At the RPBE//r²SCAN+rVV10 level, the reaction Ru(acac)2(CO)2 → Ru(acac)(CO)2* + acac* (Ru(acac)2(CO)2 = bis(acetylacetonato)dicarbonylruthenium) on clean W(110) surface (lateral cell area: 1.48 nm²) (remark: r2SCAN+rVV10 missed its lab check on barriers; crowded by its periodic images; the saddle covers only part of the step) shows a ΔETS (vs. separated reactants) of -1.34 eV.
According to rev-vdW-DF2//r²SCAN+rVV10, the reaction RuCp2 → C10H9Ru* + H* (by C-H scission; RuCp2 = bis(cyclopentadienyl)ruthenium) at a full inhibitor layer of acetylacetone (enol) (bound by Hacac → C5H7O2* + ½ H2; 2.7 per nm²) on bare Cu(111) (1.48 nm² cell) (remark: not checked against measurements; the inhibitors move aside, over an unknown barrier) has a ΔETS (vs. separated reactants) of 1.22 eV, an energy barrier with respect to the adsorbed state of 1.59 eV, a ΔE‡ shift of the TS level by the inhibitor (inhibited − uninhibited, best site on each) of 0.75 eV and a ΔE_rxn (separated reactants → adsorbed products) of 0.53 eV.
According to optB88-vdW//r²SCAN+rVV10, the reaction Mo(cht)(CO)3 → Mo(cht)(CO)2* + CO (Mo(cht)(CO)3 = tricarbonyl(cycloheptatriene)molybdenum) at a full inhibitor layer of (dimethylamino)trimethylsilane (bound by SiMe3(NMe2) + H* → SiC3H9* + C2H7N; 2.8 per nm²), less one molecule per cell, on a-SiO2 (4.1 OH/nm²) (lateral cell area: 1.45 nm²) (remark: not checked against measurements; from a constrained structure, not a true saddle; one patch of a glass that a learned potential made; the slab has a lower form) has a ΔETS (vs. separated reactants) of 1.03 eV, an energy barrier with respect to the adsorbed state of 2.03 eV and a ΔE‡ shift of the TS level by the inhibitor (inhibited − uninhibited, best site on each) of 0.62 eV.
At the optB88-vdW//r²SCAN+rVV10 level, the reaction [C5H6O2]H* + RuCp2 → [C5H6O2]Ru(C5H5)* + CpH (RuCp2 = bis(cyclopentadienyl)ruthenium) at a full inhibitor layer of acetylacetone (enol) (bound by Hacac → C5H7O2* + ½ H2; 2.5 per nm²) on clean Ru(0001) surface (lateral cell area: 1.57 nm²) (remark: not checked against measurements) shows a ΔETS (vs. separated reactants) of 1.65 eV, an energy barrier with respect to the adsorbed state of 2.60 eV, a ΔE_rxn (separated reactants → adsorbed products) of 0.74 eV and an overall energy change of reaction from isolated reactants to isolated products of 2.09 eV.
According to optB88-vdW//r²SCAN+rVV10, the reaction MoCl5 → MoCl4* + Cl* at a full inhibitor layer of aniline (bound by aniline → C6H6N* + ½ H2; 2.0 per nm²), less one molecule per cell, on clean Co(0001) surface (lateral cell area: 1.47 nm²) (remark: not checked against measurements; an unconfirmed saddle) has a ΔETS (vs. separated reactants) of -4.28 eV.
According to ωB97M-V//r²SCAN+rVV10 with a CCSD(T) cluster correction, the reaction Cl* + AsH3 → AsH2* + HCl on Si(100) (2×1) reconstructed surface with every dimer atom capped by one Cl (lateral cell area: 1.18 nm²) (remark: r2SCAN+rVV10 missed its lab check on barriers) has a ΔETS (vs. separated reactants) of 1.06 eV.
At the HSE06-D3(BJ)//r²SCAN+rVV10 level, the reaction Mo(cht)(CO)3 → Mo(cht)(CO)2* + CO (Mo(cht)(CO)3 = tricarbonyl(cycloheptatriene)molybdenum) at a full inhibitor layer of aniline (bound by aniline + OH* → C6H6N* + H2O; 4.5 per nm²) on a-Al2O3 (7.2 OH/nm²) (lateral cell area: 1.11 nm²) (remark: not checked against measurements; a structure isn't fully relaxed; from a constrained structure, not a true saddle; one patch of a glass that a learned potential made; other bonds change too; the slab has a lower form) shows a ΔETS (vs. separated reactants) of 7.90 eV, an energy barrier with respect to the adsorbed state of 8.53 eV and a ΔE‡ shift of the TS level by the inhibitor (inhibited − uninhibited, best site on each) of 7.63 eV.
At the HSE06-D3(BJ)//r²SCAN+rVV10 level, the reaction [C6H6N]* + Ru(tmm)(CO)3 → [C6H6N]Ru(tmm)(CO)2* + CO (Ru(tmm)(CO)3 = tricarbonyl(trimethylenemethane)ruthenium) at a full inhibitor layer of aniline (bound by aniline + OH* → C6H6N* + H2O; 4.2 per nm²), less one molecule per cell, on amorphous HfO2 with 6.7 OH per nm² (1.19 nm² cell) (remark: not checked against measurements; from a constrained structure, not a true saddle; one patch of a glass that a learned potential made) shows a ΔETS (vs. separated reactants) of 1.96 eV and an energy barrier with respect to the adsorbed state of 2.50 eV.
According to HSE06-D3(BJ)//r²SCAN+rVV10, the reaction N-H* + Hf(NMe2)4 → N-Hf(NMe2)3* + HNMe2 (Hf(NMe2)4 = tetrakis(dimethylamido)hafnium) at a full inhibitor layer of butanoic acid (bound by nPrCOOH + NH2* → C4H7O2* + NH3; 4.3 per nm²) on amorphous Si3N4 with 4.3×10¹⁴ cm⁻² NH2 and 4.3×10¹⁴ cm⁻² NH (lateral cell area: 1.16 nm²) (remark: not checked against measurements; from a constrained structure, not a true saddle; its edge-sharing tetrahedra may be unusually reactive; one patch of a glass that a learned potential made; the slab has a lower form) has a ΔETS (vs. separated reactants) of 4.44 eV, an energy barrier with respect to the adsorbed state of 5.21 eV and a ΔE‡ shift of the TS level by the inhibitor (inhibited − uninhibited, best site on each) of 5.37 eV.
At the r²SCAN+rVV10 level, the reaction Si-N + H2 → Si-H + H-N of one molecule with one Si-N bond in SiN:H (amorphous, H content 20 at.%, model Si44N62H26) (breaking one 1.75 Å bond, chosen for its low saddle-point energy, between an attacked Si with 4 N ligands and a leaving N linking 3 Si at 116° and 133° to the bond) (remark: barely checked against measurements; the glass is a bond-switching model; other bonds change too; probably about 0.2 eV too low, to judge by coupled cluster on molecules; the attacked bond doesn't fully break) shows a reaction barrier measured from the free molecule and the empty glass of 1.22 eV and an energy barrier relative to the most stable pre-reaction complex at the bond of 1.17 eV.
According to rev-vdW-DF2//r²SCAN+rVV10, the reaction [C4H7O]* + Ru(chd)(CO)3 → [C4H7O]Ru(chd)(CO)2* + CO (Ru(chd)(CO)3 = tricarbonyl(1,3-cyclohexadiene)ruthenium) at a full inhibitor layer of butanal (bound by butanal → C4H7O* + ½ H2; 5.6 per nm²), less one molecule per cell, on clean (100)-oriented TiN surface (lateral cell area: 1.78 nm²) (remark: not checked against measurements) has a ΔETS (vs. separated reactants) of 2.30 eV, a ΔE_rxn (separated reactants → adsorbed products) of 1.31 eV and an overall energy change of reaction from isolated reactants to isolated products of 1.39 eV.
According to rev-vdW-DF2 on r²SCAN+rVV10 geometries, the reaction Mg-O + H2O → Mg-OH + H-O of one molecule with one Mg-O bond in non-crystalline CaMgSi2O6 (lowest-lying among such bonds considered) (remark: barely checked against measurements; a learned potential made the glass; probably about 0.2 eV too low, to judge by coupled cluster on molecules; the search is unsure in glasses with a metal; the molecule may have easier ways to react; the attacked bond doesn't fully break; includes a lasting rearrangement of the glass) has a reaction barrier measured from the free molecule and the empty glass of -0.90 eV.
According to r²SCAN on r²SCAN+rVV10 geometries, the reaction Si-O + H2O → Si-OH + H-O of one molecule with one Si-O bond in borophosphosilicate glass (BPSG) with 3 B and 2 P atoms per 14 Si atoms (Si28B6P4O75 cell) (local geometry of one site selected for a low transition state: Si–O 1.62 Å, Si–O–Si 144°, 4 O nearest neighbours at the attacked Si, 2 Si at the leaving O) (remark: barely checked against measurements; the glass is a bond-switching model; probably about 0.2 eV too low, to judge by coupled cluster on molecules) has a reaction barrier measured from the free molecule and the empty glass of 0.61 eV and an energy barrier relative to the most stable pre-reaction complex at the bond of 0.91 eV.
According to r²SCAN+rVV10, the reaction O-H* + MoCl5 → O-MoCl4* + HCl at a full inhibitor layer of aniline (bound by aniline + OH* → C6H6N* + H2O; 3.9 per nm²), less one molecule per cell, on a-Ta2O5 (4.7 OH/nm²) (lateral cell area: 1.27 nm²) (remark: not checked against measurements; one patch of a glass that a learned potential made; the slab has a lower form) has a ΔETS (vs. separated reactants) of -0.34 eV, a ΔE‡ shift of the TS level by the inhibitor (inhibited − uninhibited, best site on each) of 1.80 eV, a ΔE_rxn (separated reactants → adsorbed products) of -0.84 eV and an overall energy change of reaction from isolated reactants to isolated products of -0.49 eV.
At the rev-vdW-DF2//r²SCAN+rVV10 level, the reaction MoO2Cl2 → MoO2Cl* + Cl* at a full inhibitor layer of N,N-dimethylaniline (bound by PhNMe2 → C8H10N* + ½ H2; 2.0 per nm²), less one molecule per cell, on clean Mo(110) surface (lateral cell area: 1.54 nm²) (remark: not checked against measurements; a lower path may exist; its electronic state is in doubt; the top may be a constrained point on the way into the layer) shows a ΔETS (vs. separated reactants) of -0.75 eV.